DFT results

2H-ZnSe
functional: PET-OMat-S (machine-learned potential)
energy relative to zinc blende: 2.05 meV per atom